r2SCAN+rVV10 run on Ru(0001), with a quarter layer of O in hcp hollows (2×2), surface Ru atom (bonded to H, O and 9 Ru; 1.1 Å below the adsorbate-free surface's top heavy atom) beside the adsorbed product of the step Pt(MeCp)Me3 → C9H15Pt* + H* (Pt(MeCp)Me3 dissociates at a C-H bond of the ring's methyl), coverage 0.99 per nm² (remark: the product may have lower forms) finished: bond length Ru-H = 1.90 Å, bond length Ru-O = 2.02 Å, shortest bond length Ru-Ru = 2.58 Å, longest bond length Ru-Ru = 2.82 Å